Computed values

crystal & case & theory & remark & kinetic energy of the slab (at 26 fs) [eV] & kinetic energy of the slab (at 30.1 fs) [eV] & kinetic energy of the slab (at 46.9 fs) [eV] & kinetic energy of the slab (at 54.7 fs) [eV] & kinetic energy of the slab (at 61.7 fs) [eV] & kinetic energy of the slab (at 77.5 fs) [eV] \\
\hline
fluorinated monoclinic HfO2(-111), with 18.3 F per nm² & one impact of a neutral 50 eV Ar atom, incident at 75° from the normal, on a line that passes 0.66 Å from F 1.8 Å above the top and 1.29 Å from F 1.0 Å above the top, slab at 0 K, depths below the host's highest atom, negative above it & r²SCAN molecular dynamics & one trajectory, not a mean & 0.01 & 0.01 & 0.10 & 5.28 & 16.44 & 14.13 \\